{"compound": "wurtzite LiCl", "system": "(11-20) facet, thickness t = 9.8 Å", "method": "vdW-DF-cx", "surface energy [J/m²]": 0.4}
{"compound": "MoFePt2", "space_group": "P4/mmm", "system": "(110) surface, 5.7 Å film", "method": "DFT-PBEsol", "surface energy [J/m²]": 2.8}
{"compound": "GeSiO4", "space_group": "P-421m", "system": "(100) surface, 4.3 Å film", "method": "DFT-PBEsol", "surface energy [J/m²]": 1.1}
{"compound": "cobalt gold silicide CoAuSi2", "space_group": "Pmn2_1", "system": "(100) facet, thickness t = 3.5 Å", "method": "vdW-DF-cx", "remark": "doubtful: it includes the strain energy of another functional's geometry", "surface energy [J/m²]": 1.7}
{"compound": "NaSnSb", "space_group": "P63mc", "system": "(10-10) surface, 3.7 Å film", "method": "DFT-PBE", "remark": "doubtful: it includes the strain energy of another functional's geometry", "surface energy [J/m²]": 0.4}
{"compound": "tantalum niobium tungsten carbide TaNbWC3", "space_group": "Imm2", "system": "(010) facet, thickness t = 8.9 Å", "method": "WC", "remark": "doubtful: it includes the strain energy of another functional's geometry", "surface energy [J/m²]": 1.8}
{"compound": "lithium arsenide Li3As", "space_group": "Fm-3m", "system": "(110) facet, thickness t = 10.8 Å", "method": "PBE+D3(BJ)", "remark": "doubtful: it includes the strain energy of another functional's geometry", "surface energy [J/m²]": 1.0}
{"compound": "reidite (ZrSiO4)", "space_group": "I41/a", "system": "(001) surface, 5.2 Å film", "method": "MACE-MPA-0+D3(BJ) (machine-learned potential)", "surface energy [J/m²]": 1.2}
{"compound": "In-Bi compound InBi", "space_group": "P4/nmm", "system": "(001) facet, thickness t = 9.7 Å", "method": "DFT-PBE", "surface energy [J/m²]": 0.2}
{"compound": "AlB2N3", "space_group": "I-4m2", "system": "(100) facet, thickness t = 8.1 Å", "method": "PW91", "remark": "doubtful: it includes the strain energy of another functional's geometry", "surface energy [J/m²]": 2.0}
{"compound": "HfVN2", "space_group": "P-6m2", "system": "(11-20) surface, 8.9 Å film", "method": "PET-OMat-S (machine-learned potential)", "surface energy [J/m²]": 1.3}
{"compound": "Ag2In3", "space_group": "P-3m1", "system": "(10-10) surface, 8.3 Å film", "method": "DFT-PBE", "surface energy [J/m²]": 0.5}